compound & space group & method & result \\
\hline
Cu2GeInTe4 & I-42m & r2SCAN+rVV10 & states at the Fermi level 0.48 per eV per atom \\
Nb2O7Sr3 & I4/mmm & r2SCAN & permittivity at 633 nm (ε1) -0.10; permittivity at 633 nm (ε2) 0.45 \\
AgPtSc & Cmcm & r2SCAN & field gradient Vzz (Sc) 1.84 ×10²¹ V/m²; field gradient's asymmetry (Sc) 1; quadrupole coupling size (Sc) 9.81 MHz; highest NQR line (Sc) 1.88 MHz; field gradient Vzz (Ag) -2.08 ×10²¹ V/m²; field gradient's asymmetry (Ag) 0.38 \\
BaBiCaLaO6 & P42/nnm & r2SCAN & distance to the next valence band 0.00 eV \\
CsCa(NO2)3 & R3 & r2SCAN & mean electron effective mass 6.50 m_e \\
Ga3Np & Pm-3m & r2SCAN & mean Bader basin volume (Np) 20.9 Å³; mean Bader basin volume (Ga) 18.8 Å³ \\
Nb2PdV & P4/mmm & r2SCAN & permittivity at 633 nm (ε1) -5.6; permittivity at 633 nm (ε2) 36 \\
CaPd3Pt6Sr2 & R-3m & r2SCAN & formation energy -0.73 eV/atom \\
AuFrSe2 & P4/mbm & r2SCAN+rVV10 & distance to the next valence band 0.00 eV \\
InPtZn & P-62m & r2SCAN & plasma frequency 5.35 eV; rms Fermi velocity 8.43 ×10⁵ m/s; resistivity times mean free path 15.2 ×10⁻¹⁶ Ω m²; lowest plasma frequency 5.23 eV; highest plasma frequency 5.59 eV; resistivity times mean free path along best axis 14.8 ×10⁻¹⁶ Ω m² \\
Y3NiPd2 & P21/m & r2SCAN & mean Bader charge (Y) 1.60 e; mean Bader charge (Ni) -1.41 e; mean Bader charge (Pd) -1.69 e \\
Cu4Au5Ge & P4/mmm & r2SCAN & mean Bader basin volume (Cu) 10.9 Å³; mean Bader basin volume (Au) 18.5 Å³; mean Bader basin volume (Ge) 16.8 Å³ \\